DFT results

Compound & Symmetry & System & Theory & Remark & Result \\
\hline
pseudomorphic Pb overlayer on single-layer WS2 & - & - & r²SCAN+rVV10 & this method missed its lab check on wetting & energy per atom to add ML 1, referenced to strain-free bulk metal (negative if wetting) 0.54 eV; differential formation energy per atom of monolayer 2 (reference: unstrained bulk metal) 0.10 eV; differential formation energy per atom of monolayer 3 (reference: unstrained bulk metal) 0.19 eV; first-monolayer wetting energy per unit area relative to the bulk metal (negative = wetting) 0.99 J/m²; binding energy per atom of the first monolayer relative to free atoms (positive = bound) 2.56 eV \\
aqueous [PdCl2(OH)(H2O)]⁻ & - & square planar, singlet & B3LYP-D4/C-PCM with 12 explicit outer waters & - & mean Pd–Cl bond distance 2.367 Å; mean Pd–O(hydroxo) distance 1.992 Å; average Pd–O distance to the coordinated water molecules 2.081 Å; number of hydrogen bonds accepted from the solute by outer-shell water molecules 3; hydrogen-bond number NHB (donor: outer waters, acceptor: solute) 8 \\
H-covered Si0.75Ge0.25(001) 2×1 surface, epitaxially strained by −1.0% to match Si & - & reaction H* + H* → H2(g) (recombinative desorption) at neighbouring atoms of two dimers in one row (Ge-H and Ge-H), surface cell area 2.36 nm² & HSE06-D3(BJ)//r²SCAN+rVV10 & not checked against measurements; one random arrangement of the alloy & ΔE to the non-interacting products (reaction energy) 1.79 eV; ΔE_rxn (adsorbed products, before desorption) 1.71 eV; energy needed to release the adsorbed product into the gas phase 0.08 eV \\
hydroxylated (101) surface of α-cristobalite SiO2, 4.9 OH nm⁻², all single silanols & - & reaction O-SiMe2(NMe2)* + H2O → O-SiMe(NMe2)(OH)* + CH4 (co-reactant's ligand exchange; following O-H* + SiMe2(NMe2)2 → O-SiMe2(NMe2)* + HNMe2; the grafted Si is bonded to one O of the surface), surface cell area 1.63 nm² & transition-state theory on HSE06-D3(BJ)//r²SCAN+rVV10 & r2SCAN+rVV10 missed its lab check on barriers; a higher saddle may lie on the way & lg(r/s⁻¹) per free surface site, gas → TS, 1 Torr, 100 °C -21.1; lg(r/s⁻¹) per free surface site, gas → TS, 1 Torr, 200 °C -16.3; lg(r/s⁻¹) per free surface site, gas → TS, 1 Torr, 300 °C -13.1; lg(r/s⁻¹) per free surface site, gas → TS, 1 Torr, 400 °C -10.8; log10 of the surface reaction rate constant in s⁻¹, starting from the adsorbed state, at 100 °C -19.4; log10 of the surface reaction rate constant in s⁻¹, starting from the adsorbed state, at 200 °C -12.6 \\
amorphous gallium zinc oxide with an atomic Ga:Zn ratio of 1:2 & - & O atom (bonded to 1 Ga and 3 Zn; 2.92 Å from the defect) at interstitial H (charge -1; as a hydroxyl; nearest metals Zn at 2.3 Å, Zn at 2.4 Å, Ga at 2.6 Å, Ga at 2.6 Å and Ga at 2.9 Å) & DFT-r2SCAN & such values missed their lab check; a learned potential made the glass; metals trap two of the electrons, and in HSE06 such forms are almost never as stable as charge +1 & C_Q (e²qQ/h) of ¹⁷O -2.81 MHz; asymmetry ηQ of the quadrupole coupling tensor 0.37 \\
beta-Si3N4 & - & (V_N–C_Si) defect complex, charge -1, on the N site with 3 Si at 1.73 to 1.74 Å, atom: N with 1 C at 1.55 Å and 2 Si at 1.72 to 1.73 Å, 1.6 Å from the defect & HSE06 ΔSCF on r²SCAN geometries & such values missed their lab check & N 1s XPS chemical shift vs. the equivalent site in the defect-free crystal -0.57 eV; N 1s core-level binding energy shift relative to the average over N sites in the perfect crystal -0.88 eV \\
Ru & P63/mmc, hexagonal & Mg_Ru at a basal <a>-type edge dislocation, b = 1/3⟨11-20⟩, ξ ∥ ⟨1-100⟩, gliding on (0001), periodic images of the defect 9.3 Å apart along the line & RPBE on PBEsol geometries & the same calculation in r2SCAN missed its lab check in other metals & segregation energy to the dislocation, sign chosen so that positive means attraction 1.61 eV \\
gaseous MoOBr & - & name: bromooxomolybdenum & B2GP-PLYP-D3(BJ)//ωB97X-D3(BJ) & the doublet is spin-contaminated, so the true gap may differ much & electronic energy difference E(doublet) − E(quartet) 0.44 eV \\
Si dangling bond (backed by two O and one Si) with added H near the interface of SiO2 on Si(110) & - & d_int = 1.4 Å (in a-SiO2, from interface #1) & HISS & one site in one model; a lower structure may be missing; the same calculation in HSE06 missed its lab check & energy gain on capture of a free H atom (positive if bound) without change of the charge state 0 3.89 eV; binding energy Eb with respect to a free H atom (EF at the Si VBM, Eb > 0 if bound) 3.12 eV; binding energy relative to an isolated H atom with the Fermi level at Si midgap (positive = bound) 3.82 eV; H detachment energy to a free atom (electron chemical potential at the Si conduction band bottom, positive if bound) 3.89 eV \\
gas-phase reaction SiH3CH3 → CH4 + SiH2 & - & - & transition-state theory on PBE0-D3(BJ) with Lindemann falloff & the same calculation in ωB97M-V missed its lab check on main-group rates & common logarithm of the gas-phase rate coefficient in s⁻¹ at 300 °C, N2 pressure 100 Pa -12.4 \\
the reaction CH3C(O)O* + O* → CH2C(O)O* + OH* on Ni(111) & - & - & harmonic transition-state theory on optB88-vdW//rev-vdW-DF2 & the same calculation in rev-vdW-DF2 missed its lab check on barriers; the barrier may be too low, as DFT didn't follow the whole path & log10(kf/s⁻¹) at 200 °C, per site at unit coverages -3.4; log10(kf/s⁻¹) at 300 °C, per site at unit coverages -0.7; log10(kf/s⁻¹) at 400 °C, per site at unit coverages 1.2; log10 of the reverse reaction rate per site in s⁻¹ at unit coverages and 300 °C 7.7 \\
an adlayer of atomic Cl on Cu(111) & - & 0.9 nm² cell & optB88-vdW//rev-vdW-DF2 & - & mean energy of formation per adsorbate from Cl2(g) at 8.9 per nm² -1.78 eV; mean energy of formation per adsorbate from Cl2(g) at 10.0 per nm² -1.62 eV; mean energy of formation per adsorbate from Cl2(g) at 12.2 per nm² -1.00 eV \\
Cl-passivated Si(001)-(2×1) with −3.0% biaxial in-plane strain & - & reaction H2(g) + Cl* → H* + HCl(g) (exchange with a surface group; the two bonds swap partners) at a surface Si atom, surface cell area 2.22 nm² & transition-state theory on HSE06-D3(BJ)//r²SCAN+rVV10 & not checked against measurements & lg(r/s⁻¹) per free surface site, gas → TS, 1 Torr, 400 °C -11.7; lg(r/s⁻¹) per free surface site, gas → TS, 1 Torr, 600 °C -8.1; lg(r/s⁻¹) per free surface site, gas → TS, 1 Torr, 800 °C -5.8; lg(r/s⁻¹) per free surface site, gas → TS, 1 Torr, 1000 °C -4.2 \\
amorphous In-Zn oxide (In:Zn = 5:1) & - & O atom (bonded to 4 In; 3.28 Å from the defect) at an O vacancy (charge 0; the missing O was bonded to 1 In and 2 Zn; nearest metals In at 1.7 Å, Zn at 1.7 Å, Zn at 2.6 Å, In at 3.5 Å and In at 3.6 Å) & HSE06 on r²SCAN geometries & such values missed their lab check; a learned potential made the glass & C_Q (e²qQ/h) of ¹⁷O -2.48 MHz \\
aqueous conversion of [FeF3(OH)(H2O)2]⁻ (distorted octahedral, sextet) to [FeF3(OH)]⁻ (tetrahedral, sextet) & - & equation balanced using liquid H2O & LC-ωPBE-D3(BJ)/SMD//B3LYP-D4 with no outer waters & not checked against measurements & ΔG°(25 °C) -32.6 kJ mol⁻¹ \\
the aqueous cleavage of the Si-N bond of Si(OH)2F-NHSiH3 (a cluster model of silicon nitride) by H3PO4 & - & 3 further explicit waters, etchant at 1 mol/L, associative path & PBE0-D3(BJ)/SMD//B3LYP-D4 & this method missed its lab check; the change with temperature is unreliable; ωB97M-V's Si-N barriers are far below those from measured etch rates & base-10 logarithm of the per-bond Eyring rate in s⁻¹ at 80 °C and an etchant concentration of 1 mol L⁻¹ 6.7; base-10 logarithm of the per-bond Eyring rate in s⁻¹ at 160 °C and an etchant concentration of 1 mol L⁻¹ 5.8 \\
MoSi2 & - & (2 2 -1) face, C11b structure, unreconstructed, vicinal to (110), second lowest-energy edge termination in PBEsol at midway chemical potentials, whose least coordinated atom is Si with 5 neighbours, stoichiometric & DFT-PBEsol & not checked against measurements & work function Φ 4.36 eV \\
layered hexagonal (held flat) Ga0.75Sc0.25N with La on 8.33% of the cation sites & - & stress-free, one quasi-random Ga32Sc12La4N48 cell & r²SCAN+rVV10 & - & average AIM (Bader) charge of Ga 1.64 e; average AIM (Bader) charge of La 1.81 e; average AIM (Bader) charge of Sc 1.90 e; average AIM (Bader) charge of N -1.72 e \\
interstitial hydrogen in amorphous InGaZnO4 & - & EF − E_CBM = 0, Δμ = 0 with respect to ½H2 & HSE06 (relaxed in HSE06) & a learned potential made the glass; not checked against measurements & site-to-site variation (standard deviation) of ΔHf for the defect with charge +1 0.24 eV; standard deviation σ of the site-resolved formation energies at charge -1 (hydridic H only at charge -1) 0.31 eV \\
NiSi2 & Fm-3m, cubic & freestanding (111) thin film (t = 1.24 nm), 12 atomic layers, Si termination top and bottom, bulk-truncated d12(Si–Ni) = 0.78 Å, ordered Cl adatoms (8 nm⁻²) on the top face only & PBEsol on rescaled r²SCAN geometries & not checked against measurements & energy of adsorption per chlorine atom from 1/2 Cl2, negative when bound, neglecting zero-point vibrations -1.92 eV \\
the reaction BHI* → BI* + H* on Mo(321) & - & - & RPBE//rev-vdW-DF2 & a lower path, on which other bonds change too, may exist; further bonds break past the saddle & ETS − EIS, with the adsorbed reactant as initial state 0.66 eV \\
TiSi & Pnma, orthorhombic & substitutional H (H_Si) in the off-centre configuration & RPBE + defect scattering theory & not checked against measurements; only the initial slope, as a whole at.% may add far less; may not be converged with the cell's size & average residual resistivity per at.% over crystal directions, dilute limit 70.1 μΩ cm per at.% \\
rutile TiO2 & P42/mnm, tetragonal & Sr_Ti & DFT-HSE06 & the host's gap is unsure & (0/-) CTL above the VBM 0.25 eV; (0/-) CTL below the CBM 3.16 eV; (-/2-) CTL above the VBM 0.51 eV; (-/2-) CTL below the CBM 2.90 eV \\
Pt & Fm-3m, cubic & freestanding (110) thin film (t = 0.42 nm), 3 monolayers, 300 K, transport along [1-10] & r²SCAN on rescaled PBEsol geometries & not checked against measurements & Sharvin conductance per unit width with EF shifted by -0.2 eV 9.69 G₀/nm; Sharvin conductance per unit width with EF shifted by -0.1 eV 9.56 G₀/nm; Sharvin conductance per unit width with EF shifted by +0.1 eV 8.31 G₀/nm; Sharvin conductance per unit width with EF shifted by +0.2 eV 7.96 G₀/nm \\
SiI3CH3 adsorbed on the Si-terminated (112) surface of tetragonal WSi2 & - & - & detailed balance with unit sticking on r²SCAN+rVV10//rev-vdW-DF2 & the same calculation in rev-vdW-DF2 missed its lab check on binding energies & log10 of the thermal desorption rate constant k_des in s⁻¹ at 200 °C 9.5; log10 of the thermal desorption rate constant k_des in s⁻¹ at 300 °C 10.8; log10 of the thermal desorption rate constant k_des in s⁻¹ at 400 °C 11.6 \\
zinc-blende SiGe & F-43m & P on Ge's site next to P on Si's site, an ordered alloy, charge 0 & DFT-r2SCAN & such values missed their lab check; one k-point can split like atoms by about 0.3 eV & initial-state Ge 2p core-level shift (CLS) in binding energy vs. pristine bulk, mean over 3 atoms 3.1 Å from the defect centre 0.20 eV; initial-state Ge 2p core-level shift (CLS) in binding energy vs. pristine bulk, mean over 2 atoms 4.0 Å from the defect centre 0.09 eV; initial-state Ge 2p core-level binding energy shift relative to the pristine crystal for an atom 4.9 Å from the defect center -0.09 eV; initial-state Ge 2p core-level shift (CLS) in binding energy vs. pristine bulk, mean over 2 atoms 5.0 Å from the defect centre -0.12 eV \\
Si dangling bond bonded to two Si atoms and one Ge atom near the SiO2/strained Si0.75Ge0.25(110) interface, Si0.75Ge0.25 at the in-plane lattice constant of Si & - & 0.9 Å from interface 2 on the Si0.75Ge0.25 side & DFT-HSE06 & one site in one model; shallow levels aren't counted & equilibrium charge state with EF = E_VBM of Si0.75Ge0.25 0.00 e; equilibrium charge state with EF at the conduction band edge of Si0.75Ge0.25 -1 e \\
dissociative electron capture by gaseous CH3CF=CH2 to yield CH3CFCH and H⁻ & - & parent molecule: 2-fluoropropene & CCSD(T)//ωB97X-D3(BJ) & not checked against measurements & thermodynamic threshold (T = 0 K) 4.18 eV \\
amorphous In-Ga oxide (In:Ga = 1:2) & - & In atom (neighbours O at 2.06, 2.06, 2.08 and 2.10 Å; nearest metal Ga at 3.09 Å; 3.54 Å from the defect) at an O vacancy (charge +2; the missing O was bonded to 4 In; nearest metals In at 2.0 Å, In at 2.2 Å, In at 2.5 Å, Ga at 3.2 Å and In at 3.5 Å) & HSE06 on r²SCAN geometries & such values missed their lab check, which had only other elements; a learned potential made the glass; includes a lasting rearrangement of the glass; the sign means little, as η is near 1 & ¹¹⁵In NQCC (C_Q) -197 MHz; asymmetry ηQ of the quadrupole coupling tensor 0.99 \\
Pca2₁ ZrO2 with 6.25% Mg on cation sites, compensated by vacancies on 3.12% of O sites & - & mechanically free, single Zr30Mg2O62 SQS, monodomain, long axis as 1, polarization as 3, sign of P taken from the fluorite reference & r²SCAN+rVV10 & not checked against measurements & d33 -0.7 pm/V; d31 4.3 pm/V; d32 -5.0 pm/V; d15 1.4 pm/V; d24 15.4 pm/V; piezoelectric strain coefficient d33,f of a laterally clamped film, along c -1.40 pm/V \\
[AsCl3]⁰(aq) & - & singlet, trigonal-pyramidal structure & B3LYP-D4/C-PCM with no outer waters & - & r(As–Cl) 2.233 Å \\
amorphous Al2O3 with 7.2 OH per nm² & - & reaction O-H* + HfCl4 → O-HfCl3* + HCl at a full inhibitor layer of acetylacetone (enol) (bound by Hacac + OH* → C5H7O2* + H2O; 3.6 per nm²), 1.11 nm² cell, gas at 10 Pa & transition-state theory on optB88-vdW//r²SCAN+rVV10 & not checked against measurements; one patch of a glass that a learned potential made; the slab has a lower form; with estimated vibrations & log10 of net reaction events per site per second at 150 °C, disregarding competing reactions -14.5; log10 of net reaction events per site per second at 250 °C, disregarding competing reactions -9.3; log10 of net reaction events per site per second at 350 °C, disregarding competing reactions -5.9 \\